DFT results

* CaMgRh2Ge2 (P-3m1): r2SCAN nearest neighbours (Rh–Ge) 2.50 Å, nearest neighbours (Mg–Rh) 2.64 Å, nearest neighbours (Ca–Ge) 3.12 Å
* NaBa2AcSe4 (sodium barium actinium selenide) (P2/m): r²SCAN + SOC valence spin splitting 0.00 meV, valence spin splitting coefficient α 0.00 eV Å, conduction spin splitting 0.00 meV, conduction spin splitting coefficient α 0.00 eV Å